Simulation summary

[HSE06 on r²SCAN geometries] amorphous oxide with a metal composition of In:Ga:Zn = 2:1:3, H atom (of a hydroxyl; nearest O at 1.005 and 1.64 Å; its O has In at 2.20 Å (which has 5 O), Zn at 2.26 Å (5 O), In at 2.40 Å (6 O)) at interstitial H (charge +1; as a hydroxyl; nearest metals In at 2.5 Å, In at 2.6 Å, Ga at 2.6 Å, Zn at 2.7 Å and In at 2.7 Å) (remark: such values missed their lab check, which had only other elements; a learned potential made the glass): ²H quadrupolar coupling constant (C_Q) = 0.179 MHz, electric field gradient asymmetry parameter = 0.06
[HSE06 on r²SCAN geometries] amorphous oxide of Ga and Zn in the atomic ratio 1:1, H atom (neighbours Ga at 1.59 Å (which has 4 O), Zn at 1.81 Å (3 O); nearest O at 2.74 and 2.75 Å; H at 2.20 Å) at an O vacancy holding two H (charge 0; as two H on metals; the missing O was bonded to 2 Ga and 1 Zn; nearest metals Ga at 1.8 Å, Ga at 2.1 Å, Zn at 2.1 Å, Ga at 3.5 Å and Zn at 3.7 Å) (remark: such values missed their lab check, which had only other elements; a learned potential made the glass): ²H quadrupolar coupling constant (C_Q) = 0.100 MHz, electric field gradient asymmetry parameter = 0.05
[HSE06 on r²SCAN geometries] a-In₂O₃, H atom (of a hydroxyl; nearest O at 0.975 and 2.05 Å; its O has In at 2.17 Å (which has 4 O), In at 2.19 Å (6 O)) at interstitial H (charge -1; as a hydroxyl; nearest metals In at 2.5 Å, In at 2.6 Å, In at 2.7 Å, In at 2.9 Å and In at 3.0 Å) (remark: such values missed their lab check, which had only other elements; a learned potential made the glass; it may ionize in a larger cell; metals trap two of the electrons, and in HSE06 such forms are almost never as stable as charge +1): ²H quadrupolar coupling constant (C_Q) = 0.268 MHz, electric field gradient asymmetry parameter = 0.04
[HSE06 on r²SCAN geometries] amorphous oxide with a metal composition of In:Ga:Zn = 5:1:6, H atom (neighbours Ga at 1.58 Å (which has 3 O); nearest O at 2.69 and 2.69 Å) at an O vacancy holding one H (charge +1; as H on metal; the missing O was bonded to 2 In and 1 Ga; nearest metals Ga at 1.8 Å, In at 2.5 Å, In at 2.5 Å, Zn at 3.2 Å and In at 3.6 Å) (remark: such values missed their lab check, which had only other elements; a learned potential made the glass): ²H quadrupolar coupling constant (C_Q) = 0.072 MHz, electric field gradient asymmetry parameter = 0.15